Simulation summary

Neutral V(S) in Y₈As₃S₄ (C2/m, #12) was studied in r2SCAN, where its change in net spin moment caused by a single vacancy equals 0.00 μ_B.